With LDA, we obtain for the point defect $\mathrm{Si_{Sb}}$ (next to 4 Al) in InAl$_{2}$Sb$_{2}$As in P3m1 (on 1 of 8 sublattice sites) a computed energy separation between the highest filled and lowest empty states of 0.000 eV.

With PBE+D3(BJ), we obtain for the point defect $\mathrm{I_{Se}}$ (next to 3 Sn) in ZrSn$_{3}$Se$_{8}$ in P$\bar{3}$m1 (I doping level: 4.17%) a computed energy separation between the highest filled and lowest empty states of 0.000 eV.

With HSE03, we obtain for a neutral Cs vacancy in Cs2PdI6 in Fm-3m (36-atom cell) (remark: doubtful: the step to a band edge, which was taken from another method's bands, may not hold here) a computed energy separation between the highest filled and lowest empty states of 0.000 eV.

Calculations on the point defect $\mathrm{Ge_{As}}$ (site 4 of 6) in In$_{2}$GaAs$_{3}$ in P3m1 (Ge doping level: 5.56%) with PBEsol+D3(BJ) yield a computed energy separation between the highest filled and lowest empty states of 0.000 eV.

Calculations on gray As in R-3m with AM05 yield a computed energy separation between the highest filled and lowest empty states of 0.000 eV.

With r²SCAN, we obtain for C substituting for N (site 3 of 6) in Y4InAlN6 in P3m1 (16.7% C) a computed energy separation between the highest filled and lowest empty states of 0.000 eV.

Calculations on the neutral point defect $\mathrm{Al_{i}}$ in In$_{5}$AlAs$_{6}$ in P3m1 (36-site supercell) with r²SCAN yield a computed energy separation between the highest filled and lowest empty states of 0.000 eV.

With LDA, we obtain for the point defect $\mathrm{Ge_{As}}$ (site 2 of 7) in In$_{6}$Ga$_{2}$PAs$_{7}$ in Pm (on 1 of 14 sublattice sites) (remark: doubtful: the moment doesn't fit the electron count, so bands are partly filled on this k-mesh) a computed energy separation between the highest filled and lowest empty states of 0.000 eV.

Calculations on a neutral Nb-on-Cu antisite in sulvanite Cu3NbS4 in P-43m (32-atom cell) with GGA-PBE yield a computed energy separation between the highest filled and lowest empty states of 0.031 eV.

Calculations on a neutral P vacancy (site 1 of 2) in Al7P2As5 in R3m (56-atom cell) with HSEsol yield a computed energy separation between the highest filled and lowest empty states of 0.000 eV.

With GFN1-xTB (tight binding), we obtain for B substituting for Si (site 4 of 5) in Ge3Si5 in Pm (1 in 20) a computed energy separation between the highest filled and lowest empty states of 0.000 eV.

Calculations on the point defect $\mathrm{Pb_{Sb}}$ (site 1 of 2) in GeSb$_{2}$Te$_{4}$ in R3m (on 1 of 8 sublattice sites) with GGA-PBE yield a computed energy separation between the highest filled and lowest empty states of 0.000 eV.

With PBE+D3, we obtain for Rb$_{3}$K$_{3}$Au$_{2}$O$_{2}$ in P$\bar{4}$m2 a computed energy separation between the highest filled and lowest empty states of 0.165 eV.

With LDA, we obtain for TiSnS4 in P-3m1 (under -1.2% of biaxial strain in the (0001) plane) a computed energy separation between the highest filled and lowest empty states of 0.021 eV.

Calculations on the point defect $\mathrm{Zn_{Ga}}$ (site 2 of 3) in TlGa$_{3}$Ge$_{4}$Te$_{4}$ in P1 (on 1 of 6 sublattice sites) with PBE+D3 yield a computed energy separation between the highest filled and lowest empty states of 0.000 eV.

Calculations on YPtBi in F-43m with HSE03 yield a computed energy separation between the highest filled and lowest empty states of 0.000 eV.